Simulation summary

compound, space group, case, theory, remark, result
rhombohedral CoAg, "R-3m, #166", +0.8% equibiaxial strain in (0001), HSE06, "doubtful: the cells may be in different spin or electronic states, so their differences needn't come from the stated change", average DOS within approximately ±0.2 eV of the Fermi level 0.281 states/eV per atom; degree of spin polarisation around E_F -21.83 %; max. atomic spin moment m_s 1.945 μB
LaPd3B, Pm-3m, on the lattice of YbPd3B, r²SCAN, -, average DOS within approximately ±0.2 eV of the Fermi level 0.808 states/eV per atom
TiNb2TaC4, P2/m, +2.4% shear strain between [100] and [010], PBEsol, -, average DOS within approximately ±0.2 eV of the Fermi level 0.335 states/eV per atom; strain energy E_s 4.121 meV per atom; shear stress τ 5.229 GPa
hexagonal close-packed Lu, -, -, r²SCAN+rVV10, -, average DOS within approximately ±0.2 eV of the Fermi level 1.645 states/eV per atom; average electron speed at the Fermi level 3.043 10⁵ m/s
tetragonal BaLa2SnO6, "P4/mmm, #123", -, r²SCAN+rVV10, -, average DOS within approximately ±0.2 eV of the Fermi level 0.605 states/eV per atom
cubic Sr2MnNbO6, "Fm-3m, #225", input structure in space group I4/mmm, r²SCAN, -, average DOS within approximately ±0.2 eV of the Fermi level 0.166 states/eV per atom; degree of spin polarisation around E_F 100 %; max. atomic spin moment m_s 3.703 μB
hexagonal HfZrSiP, "P-6m2, #187", -, PBEsol, -, average DOS within approximately ±0.2 eV of the Fermi level 0.658 states/eV per atom
tetragonal ZrPd2In, "P4/mmm, #123", -, AM05, -, average DOS within approximately ±0.2 eV of the Fermi level 0.605 states/eV per atom; average electron speed at the Fermi level 3.702 10⁵ m/s
hexagonal Ti3IrCu2Al3, "P-62m, #189", external pressure of 12 GPa, r²SCAN, -, average DOS within approximately ±0.2 eV of the Fermi level 0.703 states/eV per atom
Mg2Pt4B, Cmmm, at 3 GPa, vdW-DF3-opt1, -, average DOS within approximately ±0.2 eV of the Fermi level 0.296 states/eV per atom
C3Si2, Imma, -, SCAN+rVV10, -, average DOS within approximately ±0.2 eV of the Fermi level 0.104 states/eV per atom
IrNiCuAl, Pmmm, -, HSE06, -, average DOS within approximately ±0.2 eV of the Fermi level 0.411 states/eV per atom; average electron speed at the Fermi level 6.097 10⁵ m/s
hexagonal InGeP, "P63mc, #186", -3% equibiaxial strain in (11-20), HSE06, -, average DOS within approximately ±0.2 eV of the Fermi level 0.296 states/eV per atom
Hg2MgTe3, I4/mmm, -, r²SCAN+D3(BJ), -, average DOS within approximately ±0.2 eV of the Fermi level 0.343 states/eV per atom
ZrV2N, P4/nmm, -, vdW-DF2, -, average DOS within approximately ±0.2 eV of the Fermi level 0.945 states/eV per atom
trigonal NiCu2, "P-3m1, #164", -, WC, -, average DOS within approximately ±0.2 eV of the Fermi level 0.608 states/eV per atom; average electron speed at the Fermi level 4.687 10⁵ m/s
rhombohedral Pt3Te2, "R32, #155", +1.5% equibiaxial strain in (11-20), WC, -, average DOS within approximately ±0.2 eV of the Fermi level 0.333 states/eV per atom; strain energy E_s 4.867 meV per atom; avg. in-plane stress (+ = tension) 2.379 GPa
tetragonal Sc2Cu, "I4/mmm, #139", -, LDA, -, average DOS within approximately ±0.2 eV of the Fermi level 1.510 states/eV per atom; average electron speed at the Fermi level 1.918 10⁵ m/s
trigonal Hf3B2N, "P-3m1, #164", -2.4% uniaxial strain parallel to [0001], AM05, -, average DOS within approximately ±0.2 eV of the Fermi level 0.256 states/eV per atom
CaF2-type NiSi2, -, -0.75% equibiaxial strain in (001), rSCAN, -, average DOS within approximately ±0.2 eV of the Fermi level 0.270 states/eV per atom; average electron speed at the Fermi level 7.137 10⁵ m/s
Y2Co3NiSi4, C222, -, HSE06, -, average DOS within approximately ±0.2 eV of the Fermi level 0.403 states/eV per atom
monoclinic Hg4SSeTe2, "C2/m, #12", -, LAK, -, average DOS within approximately ±0.2 eV of the Fermi level 0.531 states/eV per atom
tetragonal Rb2IrCl2Br4, "I4/mmm, #139", in the Cs2IrCl2Br4 lattice, MS-PBEl, -, average DOS within approximately ±0.2 eV of the Fermi level 0.750 states/eV per atom; degree of spin polarisation around E_F -87.08 %; max. atomic spin moment m_s 0.624 μB
tetragonal TiW5Al2, "P-4m2, #115", -, SCAN, -, average DOS within approximately ±0.2 eV of the Fermi level 0.438 states/eV per atom